Computed values

scandium-doped Hf₀.₅Zr₀.₅O₂ in the polar Pca2_1 phase, Sc on 6.25% of cation sites with compensating V_O on 1.56% of O sites, clamped to the polar phase's (001) plane at -2% biaxial strain, in its own lowest orientation, one quasi-random Hf15Zr15Sc2O63 cell by r²SCAN (remark: not checked against measurements) => total energy difference with respect to the Pca2_1 ferroelectric film -24.4 meV per formula unit
t-phase Hf₀.₅Zr₀.₅O₂ (P42/nmc) with 6.25% Al (cation-site basis) and 1.56% compensating O vacancies (O-site basis), clamped to the polar phase's (001) plane at -2% biaxial strain, in its own lowest orientation, one quasi-random Hf15Zr15Al2O63 cell by PBEsol (remark: the same calculation in r2SCAN+rVV10 missed its lab check) => total energy difference with respect to the Pca2_1 ferroelectric film 10.9 meV per formula unit
t-phase Hf₀.₅Zr₀.₅O₂ (P42/nmc) with 6.25% Gd (cation-site basis) and 1.56% compensating O vacancies (O-site basis), clamped to the polar phase's (111) plane at +2% biaxial strain, in its own lowest orientation, one quasi-random Hf15Zr15Gd2O63 cell by HSE06 on r²SCAN+rVV10 geometries (remark: the same calculation in r2SCAN+rVV10 missed its lab check; the tetragonal cell is distorted, and is tetragonal only on average) => total energy difference with respect to the Pca2_1 ferroelectric film 8.0 meV per formula unit
antipolar orthorhombic Pbca ZrO₂ with a titanium cation fraction of 6.25%, clamped to the polar phase's (111) plane at +1% biaxial strain, in its own lowest orientation, one quasi-random Zr30Ti2O64 cell by PBEsol (remark: not checked against measurements) => total energy difference with respect to the Pca2_1 ferroelectric film 0.5 meV per formula unit
monoclinic ZrO₂ (P21/c), clamped to the polar phase's (001) plane at -1% biaxial strain, in its own lowest orientation by r²SCAN (remark: not checked against measurements) => total energy difference with respect to the Pca2_1 ferroelectric film -42.0 meV per formula unit
t-phase ZrO₂ (P42/nmc) with 3.12% Ca (cation-site basis) and 1.56% compensating O vacancies (O-site basis), clamped to the polar phase's (111) plane at -1% biaxial strain, in its own lowest orientation, one quasi-random Zr31CaO63 cell by r²SCAN+rVV10 (remark: this method missed its lab check) => total energy difference with respect to the Pca2_1 ferroelectric film 7.2 meV per formula unit
antipolar orthorhombic Pbca HfO₂ with a cerium cation fraction of 6.25%, clamped to the polar phase's (111) plane at -3% biaxial strain, in its own lowest orientation, one quasi-random Hf30Ce2O64 cell by HSE06 on r²SCAN+rVV10 geometries (remark: not checked against measurements) => total energy difference with respect to the Pca2_1 ferroelectric film -11.8 meV per formula unit
polar orthorhombic (Pca21) ZrO2 with Mg on 3.12% of the cation sites and compensating vacancies on 1.56% of the O sites, clamped to the polar phase's (001) plane at +3% biaxial strain, in its own lowest orientation, one quasi-random Zr31MgO63 cell by r²SCAN (remark: not checked against measurements) => total energy difference with respect to the Pca2_1 ferroelectric film -22.1 meV per formula unit
tetragonal P42/nmc ZrO₂ with Si substituting 6.25% of the cations, clamped to the polar phase's (001) plane at -1% biaxial strain, in its own lowest orientation, one quasi-random Zr30Si2O64 cell by LDA (remark: the same calculation in r2SCAN+rVV10 missed its lab check; the tetragonal cell is distorted, and is tetragonal only on average) => total energy difference with respect to the Pca2_1 ferroelectric film -48.6 meV per formula unit
t-phase ZrO₂ (P42/nmc) with 6.25% Y (cation-site basis) and 1.56% compensating O vacancies (O-site basis), clamped to the polar phase's (001) plane at -2% biaxial strain, in its own lowest orientation, one quasi-random Zr30Y2O63 cell by LDA (remark: the same calculation in r2SCAN+rVV10 missed its lab check) => total energy difference with respect to the Pca2_1 ferroelectric film -38.1 meV per formula unit
calcium-doped Hf₀.₅Zr₀.₅O₂, antipolar orthorhombic phase (Pbca), 3.12% of cation sites doped, 1.56% of oxygen sites vacant as compensation, clamped to the polar phase's (111) plane at 0% biaxial strain, in its own lowest orientation, one quasi-random Zr16Hf15CaO63 cell by PBEsol (remark: not checked against measurements) => total energy difference with respect to the Pca2_1 ferroelectric film -11.1 meV per formula unit
t-phase ZrO₂ (P42/nmc) with 3.12% Ba (cation-site basis) and 1.56% compensating O vacancies (O-site basis), clamped to the polar phase's (001) plane at -3% biaxial strain, in its own lowest orientation, one quasi-random Zr31BaO63 cell by r²SCAN+rVV10 (remark: this method missed its lab check) => total energy difference with respect to the Pca2_1 ferroelectric film 6.3 meV per formula unit
lanthanum-doped Hf₀.₅Zr₀.₅O₂, antipolar orthorhombic phase (Pbca), 6.25% of cation sites doped, 1.56% of oxygen sites vacant as compensation, clamped to the polar phase's (001) plane at -2% biaxial strain, in its own lowest orientation, one quasi-random Hf15Zr15La2O63 cell by HSE06 on r²SCAN+rVV10 geometries (remark: not checked against measurements) => total energy difference with respect to the Pca2_1 ferroelectric film -36.1 meV per formula unit
t-phase ZrO₂ (P42/nmc) with 3.12% Sr (cation-site basis) and 1.56% compensating O vacancies (O-site basis), clamped to the polar phase's (111) plane at +1% biaxial strain, in its own lowest orientation, one quasi-random Zr31SrO63 cell by r²SCAN (remark: the same calculation in r2SCAN+rVV10 missed its lab check; the tetragonal cell has distorted in this method) => total energy difference with respect to the Pca2_1 ferroelectric film 18.6 meV per formula unit
monoclinic (P21/c) HfO2, clamped to the polar phase's (001) plane at -3% biaxial strain, in its own lowest orientation by RPA@r²SCAN on r²SCAN+rVV10 geometries (remark: not checked against measurements) => total energy difference with respect to the Pca2_1 ferroelectric film -33.9 meV per formula unit
antipolar orthorhombic (Pbca) Hf0.5Zr0.5O2 with Ti on 6.25% of the cation sites, clamped to the polar phase's (111) plane at -2% biaxial strain, in its own lowest orientation, one quasi-random Hf15Zr15Ti2O64 cell by r²SCAN+rVV10 (remark: not checked against measurements) => total energy difference with respect to the Pca2_1 ferroelectric film -23.4 meV per formula unit